Computed values

Ba2Sr2BiSbTe (P212121, orthorhombic), light: sun, lifetime: 1, gap: HSE06, bands: semilocal by HSE06, with r²SCAN's spin-orbit correction → calculated energy gap of the cell's light-absorbing material 1.41 eV